As2S3 [No. 14], two-dimensional crystal, 1 layer by LDA → E_vac − E_CBM 4.1 eV
6H-CdI2 [No. 164], two-dimensional crystal, 2 layers by PBE+D3(BJ) → ionisation energy 6.3 eV
rock-salt NaBr [Fm-3m] by PBEsol → computed bandgap 4.1 eV [lab value: band gap = 7.5 eV (rock-salt, approximate)]
hexagonal GeO2(0001), 5.8 Å film by SevenNet-0 (machine-learned potential) → surface energy σ 1.5 J/m^2
Y2O3, (0001)-oriented film, about 10 Å thick by RPBE → computed bandgap 2.2 eV
BiSb3Te6 [Cm] by SevenNet-0+D3(BJ) (machine-learned potential) → ΔHf -0.2 eV atom⁻¹
orthorhombic Co2Si(001), 3.5 Å film by CHGNet 0.3.0 (machine-learned potential) → surface energy σ 2.0 J/m^2
NbWCN [No. 25], neutral C_N center, 32-atom cell by LDA → density of states N(E) averaged over approximately EF ± 0.4 eV 0.169 states/eV per atom
Hf2Si, (101) film, about 10 Å thick, with Ge for the outermost Si by LDA → density of states N(E) averaged over approximately EF ± 0.2 eV 0.635 states/eV per atom
WMn2Sn(110) [No. 225], 8.6 Å film by r2SCAN (remark: doubtful: it includes the strain energy of another functional's geometry) → surface energy σ 2.3 J/m^2
ZrTiGe2Si2 [F222], (110) surface, 6.5 Å film by PBEsol → electron work function 4.3 eV
NbSnSeS3 [No. 6], two-dimensional crystal, 1 layer by PET-OMat-S (machine-learned potential) (remark: doubtful: it includes the strain energy of another functional's geometry) → ΔHf -0.6 eV atom⁻¹